A neutral Ti vacancy (site 1 of 2) in TiTaC (R3m) (24-atom cell, from the pure elements) was studied in r2SCAN+SOC (remark: doubtful: it includes the strain energy of another functional's geometry), where its defect formation energy equals 4.16 eV.

barium aluminum sulfide (P4/nbm) was studied in DFT-PBEsol, where its bulk modulus equals 36 GPa.